Formula	Symmetry	Case	Method	Remark	Result
(110)-oriented TiSnS4 surface	Imma	film 5.0 angstroms in thickness	DFT (r2SCAN)	-	E_vac − E_VBM 6.27 eV
(110)-oriented HfTiPdCu surface	P4mm	film 6.8 angstroms in thickness	DFT (r2SCAN)	-	work function 4.31 eV
(11-20)-oriented Ca3STe2 surface	P-3m1	film 8.6 angstroms in thickness	DFT (PBEsol)	-	surface energy σ 0.68 J/m2
(100)-oriented Hf4CN surface	I41md	film 7.5 angstroms in thickness	PET-OMat-S (machine-learned potential)	-	surface energy σ 1.93 J/m2
InSnSe3	P-1	(001) surface, 14.4 Å film	hybrid DFT (HSE06)	-	work function 5.30 eV
SrSn2Ge2	P-3m1	-	DFT (r2SCAN)	-	average DOS within approximately ±0.2 eV of the Fermi level 0.238 states/eV per atom
(101)-oriented AuCu8 surface	I4/mmm	film 9.9 angstroms in thickness	r²SCAN+SOC	-	average DOS within approximately ±0.2 eV of the Fermi level 0.319 states/eV per atom
Bi3SbSTe5	Cm	neutral Bi-on-Te antisite (site 2 of 5), 30-atom cell	rVV10	-	calculated largest spacing between adjacent energy levels near the Fermi level 0.356 eV; calculated occupied-unoccupied gap 0.000 eV
(100)-oriented Ta8Pd surface	I4/mmm	film 4.8 angstroms in thickness	DFT (r2SCAN)	-	nearest-neighbor distance averaged over all atoms 2.710 Å; geometric slab thickness excluding atomic radii 2.893 Å; shortest interatomic distance d_min 2.689 Å
(110)-oriented Ti4AgAl5 surface	P4/mmm	film 8.0 angstroms in thickness	vdW-DF3-opt1	doubtful: it includes the strain energy of another functional's geometry	surface energy σ 1.75 J/m2
Zn3In2Ge3N8	Pm	O substituting for N (site 2 of 8), 1 in 16	r²SCAN+rVV10	-	substitution energy -0.88 eV
Rb2CuAuCl6	I4/mmm	-	DFT (PBEsol)	-	lowest zone-centre optic mode frequency (negative when imaginary) 28.68 cm^-1
SnTiNb2S8	C2	atomically thin sheet, 1 ML	r²SCAN+D3(BJ)	-	formation energy per atom -1.02 eV per atom
VMoPt14	P4/mmm	neutral V-on-Pt antisite (site 5 of 5), 32-atom cell	DFT (r2SCAN)	-	average displacement of first-nearest-neighbor atoms away from the defect site -0.043 Å; largest atomic shift in the host crystal 0.112 Å
D022 TaPd3	I4/mmm	-	HSE12s	-	average DOS within approximately ±0.4 eV of the Fermi level 0.290 states/eV per atom
KSnH	Ama2	(100) surface, 7.0 Å film	DFT (LDA)	-	E_vac − E_VBM 2.88 eV